Calculated properties

We ran DFT-PBEsol on the (11-20) surface of Ir2CoZn in R3m (8.1 Å film) and found that its workfunction is 4.61 eV.
When W2SnS5Te in Cm is calculated with vdW-DF-C09 (remark: doubtful: the gap is so narrow that the bands may be inverted), the hole effective mass (harmonic mean over directions) is 0.509 m_0.
We ran DFT-r2SCAN on HfTiPt3Ni3 in Fmmm and found that its avg. distance from Hf to its 12 NNs is 2.708 Å.
We ran HISS on Fr2RbLuF6 (francium rubidium lutetium fluoride) in Fm-3m and found that its theoretical direct band gap is 8.635 eV.
We ran SevenNet-0 (machine-learned potential) on a Hf-for-Ag substitution (Hf_Ag) in chalcopyrite silver aluminum sulfide (1 in 8) and found that its ΔE_sub is -0.72 eV.
When a two-dimensional crystal of Bi3InSb2Te9 is calculated with DFT (LDA) (remark: doubtful), the CBM depth below vacuum is 4.55 eV.
We ran DFT-PBEsol on an Al-for-Ge substitution (Al_Ge) in copper germanium selenide in P31m (1 in 6) and found that its ΔE_sub is -1.79 eV.
When the (10-11) surface of SrMg2P2O8 in P-3 (3.9 Å film) is calculated with DFT-PBEsol, the γ_surf is 0.54 J/m2.
When a (11-20)-oriented surface of Zr3NbAl2C2 (zirconium niobium aluminum carbide) in P3m1 (8.1 Å film) is calculated with DFT-PBEsol, the theoretical bandgap is 0.00 eV.
When NaGaSe2 (sodium gallium selenide) in I-42d is calculated with DFT-r2SCAN, the Θ_D (elastic) is 169.1 K.
When a Mn-for-Cu substitution (Mn_Cu) in CuZrP2 (copper zirconium phosphide) in P4/nmm (1 in 8) is calculated with DFT-HSE06, the ΔE_sub is 0.10 eV.
When a (10-10)-oriented surface of Cd6S2Se3Te in P31m (19.3 Å film) is calculated with MACE-MPA-0 (machine-learned potential), the γ_surf is 0.24 J/m2.
We ran PET-OMat-S (machine-learned potential) on the Sr-Sc-Zn compound SrSc4Zn5 in P4/mmm and found that its lowest q = 0 optical phonon frequency ν_opt (minus sign if imaginary) is 55.70 cm^-1.
We ran DFT-HSE06 on the (11-20) surface of KZn4P3 in R-3m (6.0 Å film) and found that its mean NN distance is 2.475 Å, its film thickness t from the outermost nuclear positions is 4.885 Å and its smallest interatomic separation is 2.290 Å.
When Sc3Cd2InO8 (scandium cadmium indium oxide) in Cm is calculated with DFT (LDA), the theoretical max. energy gap near E_F is 1.699 eV and the theoretical HOMO-LUMO energy gap ΔE_HL is 1.699 eV.
We ran DFT-PBEsol on the Fe-Pt-Cu compound FePtCu2 in P4mm and found that its B_0 is 193 GPa.